[r2SCAN meta-GGA] InGaZnO4 quenched into the amorphous state at 3 K ps⁻¹, In atom (bonded to 6 O; 3.88 Å from the defect) at an O vacancy (charge 0; the missing O was bonded to 2 In and 1 Ga; nearest metals Ga at 1.5 Å, In at 1.8 Å, In at 2.4 Å, Zn at 3.2 Å and Zn at 3.2 Å) (remark: such values missed their lab check, which had only other elements; a learned potential made the glass): nuclear quadrupole interaction constant C_Q(¹¹⁵In) = -210 MHz, quadrupole asymmetry parameter η = 0.19